Within B3LYP-D4/C-PCM, aqueous-phase scission of the titanium–oxygen bond in Ti(OH)<sub>2</sub>F-OTi(OH)<sub>3</sub> (a molecular model for TiO<sub>2</sub>) by H<sub>3</sub>PO<sub>4</sub> (3 additional explicit water molecules, 1 M etchant, pathway in which the metal first binds the incoming group) (remark: this method missed its lab check; the vibrations don't confirm a saddle; the metal has fewer neighbors than in many solids, so may react far more easily than its film; the metal may hold too few waters; ωB97M-V's barriers on metals are below measured ones; forms with a further bridge, which can be much lower, were left out) is found to have a free energy difference at 25 °C between the two points that fix the ωB97M-V barrier (upper minus lower) of 45.5 kJ mol⁻¹.
Within B3LYP-D4/C-PCM, the aqueous cleavage of the Ge-Ge bond of GeH(GeH3)2-GeH3 (a cluster model of germanium) by water (helped by NH3) (3 further explicit waters, etchant at 1 mol/L, direct path with no adduct) (remark: this method missed its lab check; ωB97M-V's barriers for Ge and SiGe are far above those from measured etch rates) is found to have a free energy difference at 25 °C between the two points that fix the ωB97M-V barrier (upper minus lower) of 140.4 kJ mol⁻¹.
Within B3LYP-D4/C-PCM, Si-O bond breaking by F⁻(aq) in SiO<sub>2</sub> modeled as a Si(OSiH<sub>3</sub>)(OH)<sub>2</sub>-OSiH<sub>3</sub> cluster (6 added explicit waters, c(etchant) = 1 mol/L, along the associative path) (remark: this method missed its lab check) is found to have a free energy difference at 25 °C between the two points that fix the ωB97M-V barrier (upper minus lower) of 62.1 kJ mol⁻¹.
Within B3LYP-D4/C-PCM, Si–N hydrolysis at SiF<sub>2</sub>-NH in cyclic SiF<sub>2</sub>NH(SiH<sub>2</sub>NH)<sub>3</sub> (silicon nitride cluster model, aq, H<sub>3</sub>PO<sub>4</sub>-assisted) (3 added explicit waters, c(etchant) = 1 mol/L, along the associative path) (remark: this method missed its lab check; ωB97M-V's Si-N barriers are far below those from measured etch rates) is found to have a free energy difference at 25 °C between the two points that fix the ωB97M-V barrier (upper minus lower) of 68.2 kJ mol⁻¹.
Within B3LYP-D4/C-PCM, hydrolysis of the Sn–O bond in the SnO<sub>2</sub> cluster model SnF<sub>3</sub>-OSn(OH)<sub>3</sub> by H2O in aqueous solution (extra explicit H2O: 3, medium: pure water, reaction: hydrolysis) (remark: this method missed its lab check; the metal has fewer neighbors than in many solids, so may react far more easily than its film; the metal may hold too few waters; ωB97M-V's barriers on metals are below measured ones; forms with a further bridge, which can be much lower, were left out) is found to have a free energy difference at 25 °C between the two points that fix the ωB97M-V barrier (upper minus lower) of 69.3 kJ mol⁻¹.
the aqueous cleavage of the Si-O bond of SiF-O at a bridgehead of the cage Si(OSiH2O)3SiH (a cluster model of SiO2) by F⁻ (3 added explicit waters, c(etchant) = 1 mol/L, along the associative path) was studied in B3LYP-D4/C-PCM (remark: this method missed its lab check), where its free energy difference at 25 °C between the two points that fix the ωB97M-V barrier (upper minus lower) equals 70.5 kJ mol⁻¹.
wet-chemical scission of the titanium silicate model compound SiF<sub>3</sub>–OTi(OH)<sub>3</sub> at its Si–O linkage by F⁻ in aqueous medium (3 added explicit waters, c(etchant) = 1 mol/L, along the associative path) was studied in B3LYP-D4/C-PCM (remark: this method missed its lab check; the metal has fewer neighbors than in many solids, so may react far more easily than its film; the metal may hold too few waters; forms with a further bridge, which can be much lower, were left out), where its free energy difference at 25 °C between the two points that fix the ωB97M-V barrier (upper minus lower) equals 66.0 kJ mol⁻¹.
Within B3LYP-D4/C-PCM, the aqueous cleavage of the Si-N bond of Si(NH2)(OH)2-NHSiH3 (a cluster model of silicon nitride) by HF with H3PO4 (3 further explicit waters, etchant at 1 mol/L, its parts already together, associative path) (remark: this method missed its lab check; probably overstates the barrier, as another protonated group would leave first; ωB97M-V's Si-N barriers are far below those from measured etch rates) is found to have a free energy difference at 25 °C between the two points that fix the ωB97M-V barrier (upper minus lower) of 51.3 kJ mol⁻¹.
Within B3LYP-D4/C-PCM, aqueous-phase scission of the hafnium–oxygen bond in Hf(OH)F<sub>2</sub>-OHf(OH)<sub>3</sub> (a molecular model for HfO<sub>2</sub>) by H<sub>3</sub>PO<sub>4</sub> (3 additional explicit water molecules, 1 M etchant, pathway in which the metal first binds the incoming group) (remark: this method missed its lab check; the metal has fewer neighbors than in many solids, so may react far more easily than its film; the metal may hold too few waters; ωB97M-V's barriers on metals are below measured ones; forms with a further bridge, which can be much lower, were left out) is found to have a free energy difference at 25 °C between the two points that fix the ωB97M-V barrier (upper minus lower) of 39.2 kJ mol⁻¹.
Within B3LYP-D4/C-PCM, the Si–Si bond-breaking reaction between HF and the silicon model molecule SiH<sub>3</sub>-SiH<sub>3</sub> in H2O solution (etchant 1 mol dm⁻³, 1 additional explicit solvent water, direct route with no adduct) (remark: this method missed its lab check; a structure keeps a stray imaginary mode) is found to have a free energy difference at 25 °C between the two points that fix the ωB97M-V barrier (upper minus lower) of 171.8 kJ mol⁻¹.
the OH⁻-mediated scission of the Ge-O bond in Ge(OH)<sub>3</sub>-OH, in water (3 added explicit waters, c(etchant) = 1 mol/L, along the associative path) was studied in B3LYP-D4/C-PCM (remark: this method missed its lab check), where its free energy difference at 25 °C between the two points that fix the ωB97M-V barrier (upper minus lower) equals 34.2 kJ mol⁻¹.
Si–Si bond cleavage by aqueous NH<sub>2</sub>O⁻ at the (100)-like Si(OH)F-Si edge site of the H-terminated Si10 cage cluster (3 added explicit waters, c(etchant) = 1 mol/L, along the associative path) was studied in B3LYP-D4/C-PCM (remark: this method missed its lab check), where its free energy difference at 25 °C between the two points that fix the ωB97M-V barrier (upper minus lower) equals 40.9 kJ mol⁻¹.
Within B3LYP-D4/C-PCM, the aqueous cleavage of the Si-O bond of Si(CH3)F2-OSiH3 (a cluster model of a low-k organosilicate) by HF with H3O⁺ (3 further explicit waters, etchant at 1 mol/L, its parts already together, associative path) (remark: this method missed its lab check) is found to have a free energy difference at 25 °C between the two points that fix the ωB97M-V barrier (upper minus lower) of 69.9 kJ mol⁻¹.
the aqueous cleavage of the Ta-O bond of TaO(OH)2-OTaO(OH)2 (a cluster model of Ta2O5) by OH⁻ (no further explicit waters, etchant at 1 mol/L, hydrolysis) was studied in B3LYP-D4/C-PCM (remark: this method missed its lab check; rough, as its top isn't a saddle; the metal has fewer neighbors than in many solids, so may react far more easily than its film; the metal may hold too few waters; with so few waters the barrier may be far off; ωB97M-V's barriers on metals are below measured ones; forms with a further bridge, which can be much lower, were left out), where its free energy difference at 25 °C between the two points that fix the ωB97M-V barrier (upper minus lower) equals 43.7 kJ mol⁻¹.
Within B3LYP-D4/C-PCM, the aqueous-phase oxidation of Ge(OH)<sub>3</sub>-SiH<sub>3</sub> (a cluster representing SiGe) at the Ge-Si bond by the HO<sub>2</sub>⁻ ion (stepwise oxidation mechanism, 3 additional explicit waters, etchant concentration 1 mol/L) (remark: this method missed its lab check; ωB97M-V's barriers for Ge and SiGe are far above those from measured etch rates) is found to have a free energy difference at 25 °C between the two points that fix the ωB97M-V barrier (upper minus lower) of 78.4 kJ mol⁻¹.
Within B3LYP-D4/C-PCM, B-O bond cleavage in B(OH)<sub>2</sub>-OSi(OH)<sub>3</sub> (a borosilicate glass cluster model) by F⁻ in aqueous solution (1 further explicit water, etchant at 1 mol/L, associative path) (remark: this method missed its lab check; with so few waters the barrier may be far off) is found to have a free energy difference at 25 °C between the two points that fix the ωB97M-V barrier (upper minus lower) of 76.2 kJ mol⁻¹.